[r²SCAN-D4//ωB97X-D3(BJ)] the gas-phase protolysis Sc(MeCp)3 + HCOOH → Sc(HCOO)(MeCp)2 + MeCpH, MeCpH: 1-methylcyclopentadiene (remark: the same calculation in ωB97M-V missed its lab check on activation energies): enthalpy of the singlet transition state relative to the separated reactants at 298 K = -68.7 kJ mol⁻¹
[PW6B95-D3(BJ)//ωB97X-D3(BJ)] the gas-phase protolysis TaH3Cp2 + HI → TaH2Cp2I + H2 (remark: the same calculation in ωB97M-V missed its lab check on activation energies): enthalpy of the singlet transition state relative to the separated reactants at 298 K = 33.3 kJ mol⁻¹
[r²SCAN-D4//ωB97X-D3(BJ)] gas-phase formation of SiF3I and SiH2FI from SiF4 and SiH2I2 via ligand exchange (remark: not checked against measurements): enthalpy of the singlet transition state relative to the separated reactants at 298 K = 158.7 kJ mol⁻¹
[r²SCAN-D4//ωB97X-D3(BJ)] gas-phase silylation Sc(Me-amd)Cp2 + SiH4 → Sc(SiH3)Cp2 + HMe-amd, HMe-amd: N,N'-dimethylacetamidine, Me-amd: N,N'-dimethylacetamidinate (remark: not checked against measurements; the saddle lies below the separated products): enthalpy of the singlet transition state relative to the separated reactants at 298 K = 101.5 kJ mol⁻¹